DFT results

crystal	symmetry	case	method	remark	formation energy [eV]
Cs2LaLuS4	P-3m1	neutral La vacancy, 32-atom cell, from the pure elements	BEEF-vdW	doubtful: it includes the strain energy of another functional's geometry	9.65
TaNbW14	Cmmm	neutral Ta-on-W antisite (site 2 of 6), 32-atom cell, from the pure elements	HSE06 hybrid DFT	doubtful: it includes the strain energy of another functional's geometry	-0.38
Zn2SnSe4	P-42m	neutral native Zn interstitial (Zn_i), 28-atom supercell, referenced to the pure elements	r2SCAN meta-GGA	-	0.21
HfTiMo2N2	Pm	neutral Ti-on-Hf antisite defect (Ti_Hf), 24-atom supercell, referenced to the pure elements	HSE06 hybrid DFT	doubtful: it includes the strain energy of another functional's geometry	-0.26
Zr6Pb2O	P4/mnc	neutral Pb vacancy, 36-atom cell, from the pure elements	GGA-PBEsol	-	3.36
Ga7P2As4Sb	Cm	neutral P-on-Ga antisite defect (P_Ga) (site 7 of 7), 42-atom supercell, referenced to the pure elements	GGA-PBEsol	-	2.32
CaMg4Rh	Pmma	neutral interstitial O atom (O_i), 48-atom supercell, referenced to the pure elements	GGA-PBEsol	-	-4.62
ordered Cd0.4Zn0.6Te	R3m	neutral Cd-on-Te antisite defect (Cd_Te) (site 3 of 5), 40-atom supercell, referenced to the pure elements	r2SCAN+D3(BJ)-ATM+SOC	doubtful: it includes the strain energy of another functional's geometry	3.27